DFT results

[r²SCAN] tetragonal TaAs [I41md], anion: As: ΔE_rxn for hydrolytic decomposition yielding AsH3 = -0.65 eV per H₂O